Calculated properties

Q: What does r2SCAN+SOC give for CuInSe2 (I-42m)?
A: The valence spin splitting is 18 meV, the conduction spin splitting is 0.00 meV and the conduction spin splitting coefficient α is 0.10 eV Å.